DFT results

Task: estimate the r2SCAN result for Cr<sub>Ba</sub> in tetragonal BTO (remark: the perfect host is probably unstable at 0 K).
Answer: Bader charge on Cr for defect charge state q = +4 2.22 e, Bader charge on Cr for defect charge state q = +3 2.09 e, Bader charge on Cr for defect charge state q = +1 1.75 e and Bader charge on Cr for defect charge state q = 0 1.41 e

Q: What does r2SCAN give for Cr<sub>i</sub> in wurtzite gallium(III) nitride?
A: The Bader charge on Cr for defect charge state q = +3 is 1.47 e, the Bader charge on Cr for defect charge state q = +2 is 1.19 e, the Bader charge on Cr for defect charge state q = +1 is 0.84 e and the Bader charge on Cr for defect charge state q = 0 is 0.80 e.